Compound	System	Functional	Remark	Out-of-plane polar cation-anion offset in cation plane 1 [Å]	Out-of-plane polar cation-anion offset in cation plane 2 [Å]	Out-of-plane polar cation-anion offset in cation plane 3 [Å]	Out-of-plane polar cation-anion offset in cation plane 4 [Å]	Out-of-plane polar cation-anion offset in cation plane 5 [Å]	Out-of-plane polar cation-anion offset in cation plane 6 [Å]
wurtzite Ga0.67Sc0.33N(0001) sandwiched between short-circuited Zr-terminated ZrB2(0001) electrodes	8 cation planes thick, ordered alloy with zigzag chains of the rarer cation, AlB2-type ZrB2 strained to fit the film, single domain, planes counted from the interface that the polarization points away from	r2SCAN+rVV10	not checked against measurements; an interface reacted	0.75	0.63	0.62	0.62	0.63	0.63
ferroelectric Pca2_1 ZrO2(111) film sandwiched between Ru(0001) electrodes under short-circuit conditions	6 cation planes thick, hcp Ru strained to fit the film, abrupt single-domain model, polarization counted from cubic fluorite, polarized from bottom to top, with one O vacancy just above cation plane 1 from the bottom (by its place in the cubic fluorite), on a site that is threefold in the bulk, one per 46 Å², neutral cell, planes counted from the interface that the polarization points away from	r2SCAN+rVV10	not checked against measurements; the vacancy moved to another sort of site, and these values are for that one	0.16	0.19	0.19	0.19	0.19	0.24
(0001)-oriented wurtzite Al0.67Sc0.33N between shorted (111)-oriented iridium electrodes	8 cation planes thick, ordered alloy with zigzag chains of the rarer cation, fcc Ir strained to fit the film, abrupt single-domain model, polarized from bottom to top, with one N vacancy in the outermost layer at the top interface, one per 55 Å², neutral cell, planes counted from the interface that the polarization points away from	r2SCAN+rVV10	not checked against measurements	0.45	0.49	0.48	0.48	0.47	0.48
short-circuited CoAl(110)/wurtzite Ga0.67Sc0.33N(0001)/CoAl(110) capacitor	8 cation planes thick, ordered alloy with zigzag chains of the rarer cation, CsCl-type CoAl strained to fit the film, abrupt single-domain model, planes numbered from the interface P points away from	r2SCAN+rVV10	not checked against measurements; the electrode is strained by up to 6.6%	0.65	0.60	0.60	0.60	0.60	0.60
ferroelectric Pca2_1 HfO2(111) film sandwiched between Ru(0001) electrodes under short-circuit conditions	6 cation planes thick, hcp Ru strained to fit the film, abrupt single-domain model, polarization counted from cubic fluorite, with 1/2 N added for each outermost cation at its top interface, polarized away from the top interface, planes counted from the interface that the polarization points away from	r2SCAN+rVV10	not checked against measurements	0.17	0.16	0.16	0.16	0.16	0.21
a shorted capacitor of wurtzite Ga0.67Sc0.33N (0001) between Rh(111) electrodes	8 cation planes thick, ordered alloy with zigzag chains of the rarer cation, fcc Rh strained to fit the film, abrupt single-domain model, planes counted from the interface that the polarization points away from	r2SCAN+rVV10	not checked against measurements	0.57	0.59	0.59	0.59	0.59	0.59
shorted capacitor of wurtzite Al0.67Sc0.33N (0001) on Pt(111) and under Au(111)	8 cation planes thick, ordered alloy with zigzag chains of the rarer cation, fcc Pt and fcc Au strained to fit the film, abrupt single-domain model, polarized toward the top interface, planes counted from the interface that the polarization points away from	r2SCAN+rVV10	not checked against measurements	0.42	0.49	0.49	0.49	0.49	0.48
a shorted capacitor of wurtzite Ga0.67Sc0.33N (0001) between Ti-ended TiB2(0001) electrodes	8 cation planes thick, ordered alloy with zigzag chains of the rarer cation, AlB2-type TiB2 strained to fit the film, single domain, planes counted from the interface that the polarization points away from	r2SCAN+rVV10	not checked against measurements; the electrode is strained by up to 5.3%; an interface reacted	1.11	0.59	0.58	0.59	0.61	0.62
a shorted capacitor of wurtzite Ga0.67Sc0.33N (0001) between Al-ended NiAl(001) electrodes	8 cation planes thick, ordered alloy with zigzag chains of the rarer cation, CsCl-type NiAl strained to fit the film, abrupt single-domain model, planes counted from the interface that the polarization points away from	r2SCAN+rVV10	not checked against measurements	0.63	0.61	0.61	0.60	0.61	0.61